Compound & Case & Method & Remark & Result \\
\hline
antiphase boundary on (0 0 1) with displacement vector 1/2[1 -1 0] in L12 Al3Li & - & PBEsol + Landauer transport & the same calculation in r2SCAN missed its lab check on pure metals' clean boundaries & RA 0.371 fΩ m²; 1 − T̄ (T̄ = mean electron transmission probability) 25.8 %; Landauer conductance divided by cross-sectional area 0.6966 ×10¹⁵ S/m² \\
the asymmetric 78° grain boundary (5 1 3)/(-5 2 1) in MnP-type NiSi & - & r²SCAN + Landauer transport & this method missed its lab check on pure metals' clean boundaries & RA 1.58 fΩ m²; mean probability of electron backscattering into the (5 1 3) grain for incidence from that grain 49.8 %; mean probability of electron backscattering into the (-5 2 1) grain for incidence from that grain 48.7 %; Landauer conductance divided by cross-sectional area 0.3117 ×10¹⁵ S/m² \\
asymmetric 48.9° grain boundary (1 -4 0)/(-10 -2 7) (Σ51) in CsCl-type IrAl & - & r²SCAN + Landauer transport & this method missed its lab check on pure metals' clean boundaries; may not be converged & RA 8.89 fΩ m²; mean probability of electron backscattering into the (1 -4 0) grain for incidence from that grain 74.1 %; mean probability of electron backscattering into the (-10 -2 7) grain for incidence from that grain 73.3 %; Landauer conductance divided by cross-sectional area 0.08295 ×10¹⁵ S/m² \\
the Σ99 (771)[1-10] symmetric tilt grain boundary in fcc Al & - & r²SCAN + Landauer transport & this method missed its lab check & RA 0.258 fΩ m²; 1 − T̄ (T̄ = mean electron transmission probability) 26.1 %; Landauer conductance divided by cross-sectional area 1.011 ×10¹⁵ S/m² \\
Σ27 (552)[1-10] symmetric tilt grain boundary in fcc Cu & - & LAK + Landauer transport & the same calculation in r2SCAN missed its lab check & RA 0.248 fΩ m²; 1 − T̄ (T̄ = mean electron transmission probability) 22.2 %; Landauer conductance divided by cross-sectional area 0.8935 ×10¹⁵ S/m² \\
Σ51 (1 1 10)[1-10] symmetric tilt grain boundary in bcc Mo & - & r²SCAN + Landauer transport & this method missed its lab check & RA 0.604 fΩ m²; 1 − T̄ (T̄ = mean electron transmission probability) 42.8 %; Landauer conductance divided by cross-sectional area 0.7080 ×10¹⁵ S/m² \\
hcp Ru(0001) / 7 atomic planes of N-terminated rock-salt TiN(111) / fcc Rh(111) junction & listed from the bottom up, matched at 9:7:9 surface cells, strained by up to 1.4%, each crystal's close-packed rows turned from the last one's by 19° then 19° & r²SCAN + Landauer transport & this method missed its lab check on sharp joins of pure metals; an idealized interface; it has moments that may be an artifact & RA 2.11 fΩ m²; electron reflection coefficient R (mean), bottom Ru side incidence 77.9 %; mean electron reflectivity seen from the upper Rh 82.7 %; Landauer conductance divided by cross-sectional area 0.3799 ×10¹⁵ S/m² \\
fcc Au bicrystal boundary of Σ3 asymmetric tilt type, (55-7)∥(-1-13), tilt axis [1-10] & - & PBEsol + SOC + Landauer transport & the same calculation in r2SCAN missed its lab check; a lower structure may exist; may depend on the cell's size & RA 0.285 fΩ m²; mean probability of electron backscattering into the (55-7) grain for incidence from that grain 18.4 %; mean probability of electron backscattering into the (-1-13) grain for incidence from that grain 21.1 %; Landauer conductance divided by cross-sectional area 0.6922 ×10¹⁵ S/m² \\
hcp Ru(0001) / Si-terminated fluorite CoSi2(111) junction & listed from the bottom up, matched at 13:7 surface cells, strained by up to 1%, each crystal's close-packed rows turned from the last one's by 5° & LAK + Landauer transport & the same calculation in r2SCAN missed its lab check on sharp joins of pure metals; an idealized interface & RA 1.69 fΩ m²; electron reflection coefficient R (mean), bottom Ru side incidence 77.1 %; R̄ (incident from the upper CoSi2) 53.1 %; Landauer conductance divided by cross-sectional area 0.3847 ×10¹⁵ S/m² \\
bcc Mo(110) / Zr-terminated CuAl2-type Zr2Si(110) junction & listed from the bottom up, matched at 10:3 surface cells, strained by up to 1.5%, close-packed rows parallel & r²SCAN + Landauer transport & this method missed its lab check on sharp joins of pure metals; an idealized interface & RA 4.12 fΩ m²; electron reflection coefficient R (mean), bottom Mo side incidence 85.8 %; R̄ (incident from the upper Zr2Si) 45.7 %; Landauer conductance divided by cross-sectional area 0.1597 ×10¹⁵ S/m² \\
W-rich antiphase boundary on (0 0 1) with displacement vector 1/3[0 0 -1] in C11b WSi2 & - & r²SCAN + Landauer transport & this method missed its lab check on pure metals' clean boundaries; sensitive to the cell, as the crystal has few channels & RA 13.7 fΩ m²; 1 − T̄ (T̄ = mean electron transmission probability) 65.1 %; Landauer conductance divided by cross-sectional area 0.04749 ×10¹⁵ S/m² \\
Sc substituting for Al at the asymmetric 35.4° grain boundary (1 -4 1)/(-11 -4 5) (Σ27) in L12 Al3Sc & lowest arrangement found, 1.88 antisite atoms per nm² & LAK + Landauer transport & the same calculation in r2SCAN missed its lab check on pure metals' clean boundaries & RA 1.87 fΩ m²; mean probability of electron backscattering into the (1 -4 1) grain for incidence from that grain 52.2 %; mean probability of electron backscattering into the (-11 -4 5) grain for incidence from that grain 51.0 %; Landauer conductance divided by cross-sectional area 0.2756 ×10¹⁵ S/m² \\
bcc W(110)/B (3.5 atoms/nm²)/bcc W(110) interface & listed from the bottom up, close-packed rows parallel & PBEsol + Landauer transport & the same calculation in r2SCAN missed its lab check on sharp joins of pure metals; an idealized interface & RA 0.417 fΩ m²; 1 − T̄ (T̄ = mean electron transmission probability) 27.1 %; Landauer conductance divided by cross-sectional area 0.6492 ×10¹⁵ S/m² \\
12.3 B/nm² at the interface of two hcp Ru(0001) crystals & listed from the bottom up, close-packed rows parallel & PBEsol + Landauer transport & the same calculation in r2SCAN missed its lab check on sharp joins of pure metals; an idealized interface & RA 0.582 fΩ m²; 1 − T̄ (T̄ = mean electron transmission probability) 49.6 %; Landauer conductance divided by cross-sectional area 0.8521 ×10¹⁵ S/m² \\
Σ3 (112)[1-10] symmetric tilt grain boundary in rock-salt TiN & - & PBEsol + Landauer transport & the same calculation in r2SCAN missed its lab check on pure metals' clean boundaries & RA 1.27 fΩ m²; 1 − T̄ (T̄ = mean electron transmission probability) 61.9 %; Landauer conductance divided by cross-sectional area 0.4884 ×10¹⁵ S/m² \\
Σ5 (430)/(100)[001] asymmetric tilt grain boundary in CsCl-type NiAl & - & r²SCAN + Landauer transport & this method missed its lab check on pure metals' clean boundaries & RA 0.951 fΩ m²; mean probability of electron backscattering into the (430) grain for incidence from that grain 50.0 %; mean probability of electron backscattering into the (100) grain for incidence from that grain 47.8 %; Landauer conductance divided by cross-sectional area 0.5140 ×10¹⁵ S/m² \\
Cu(111)–Ir(111) junction of two fcc metals & listed from the bottom up, matched at 16:13 surface cells, strained by up to 1.6%, each crystal's close-packed rows turned from the last one's by 14° & PBEsol + Landauer transport & the same calculation in r2SCAN missed its lab check; an idealized interface & RA 0.572 fΩ m²; electron reflection coefficient R (mean), bottom Cu side incidence 30.4 %; mean electron reflectivity seen from the upper Ir 58.4 %; Landauer conductance divided by cross-sectional area 0.7767 ×10¹⁵ S/m² \\
the C54 TiSi2(001) / 4 atomic planes of bcc Ta(110) / bcc Mo(110) junction & listed from the bottom up, matched at 6:15:16 surface cells, strained by up to 4%, each crystal's close-packed rows turned from the last one's by 1° then 0°, with a the shortest axis and c the longest & LAK + Landauer transport & the same calculation in r2SCAN missed its lab check on sharp joins of pure metals; an idealized interface; may not be converged & RA 2.88 fΩ m²; mean electron reflection probability 1 − ⟨T⟩, incident from the bottom TiSi2 lead 56.4 %; mean electron reflectivity seen from the upper Mo 78.3 %; Landauer conductance divided by cross-sectional area 0.2340 ×10¹⁵ S/m² \\
55.9°/[110] asymmetric tilt boundary joining the (-1 1 11) plane of one grain to the (-7 7 5) plane of the other in CsCl-type RuAl & - & LAK + Landauer transport & the same calculation in r2SCAN missed its lab check on pure metals' clean boundaries; a form of nearly equal energy has another resistance & RA 1.27 fΩ m²; mean probability of electron backscattering into the (-1 1 11) grain for incidence from that grain 61.0 %; mean probability of electron backscattering into the (-7 7 5) grain for incidence from that grain 64.2 %; Landauer conductance divided by cross-sectional area 0.4934 ×10¹⁵ S/m² \\
bcc-Mo(110)/hcp-Ti(0001)/bcc-Mo(110) trilayer with 2 atomic layers of Ti & listed from the bottom up, matched at 15:14:15 surface cells, strained by up to 0.9%, close-packed rows parallel & r²SCAN + Landauer transport & this method missed its lab check on sharp joins of pure metals; an idealized interface; a layer is distorted or partly rebuilt & RA 1.55 fΩ m²; 1 − T̄ (T̄ = mean electron transmission probability) 64.0 %; Landauer conductance divided by cross-sectional area 0.4138 ×10¹⁵ S/m² \\
asymmetric 26.5° grain boundary (7 -12 4)/(-13 -6 2) (Σ19) in fluorite CoSi2 & - & r²SCAN + Landauer transport & this method missed its lab check on pure metals' clean boundaries; a form of nearly equal energy has another resistance & RA 1.86 fΩ m²; mean probability of electron backscattering into the (7 -12 4) grain for incidence from that grain 60.2 %; mean probability of electron backscattering into the (-13 -6 2) grain for incidence from that grain 59.8 %; Landauer conductance divided by cross-sectional area 0.3235 ×10¹⁵ S/m² \\
boundary in a bicrystal of WC-type MoP twinned on (50-52) & - & PBEsol + Landauer transport & the same calculation in r2SCAN missed its lab check on pure metals' clean boundaries; a lower structure may exist; may depend on the cell's size & RA 2.71 fΩ m²; 1 − T̄ (T̄ = mean electron transmission probability) 63.6 %; Landauer conductance divided by cross-sectional area 0.2342 ×10¹⁵ S/m² \\
Si-rich antiphase boundary on (0 0 1) with displacement vector 1/3[0 0 1] in C11b MoSi2 & - & PBEsol + Landauer transport & the same calculation in r2SCAN missed its lab check on pure metals' clean boundaries; sensitive to the cell, as the crystal has few channels & RA 2.59 fΩ m²; 1 − T̄ (T̄ = mean electron transmission probability) 26.5 %; Landauer conductance divided by cross-sectional area 0.1024 ×10¹⁵ S/m² \\
the Σ49 (9-14)[11-2] symmetric tilt grain boundary in fcc Ir & - & PBEsol + SOC + Landauer transport & the same calculation in r2SCAN missed its lab check & RA 0.646 fΩ m²; 1 − T̄ (T̄ = mean electron transmission probability) 55.8 %; Landauer conductance divided by cross-sectional area 0.8638 ×10¹⁵ S/m² \\